formula & symmetry & method & 400–700 nm absorption cross section per volume of a sphere in water in the small-particle limit [μm²/μm³] & 700–1350 nm absorption cross section per volume of a sphere in water in the small-particle limit [μm²/μm³] \\
\hline
CdNi & #227 & DFT-r2SCAN & 18 & 4.4 \\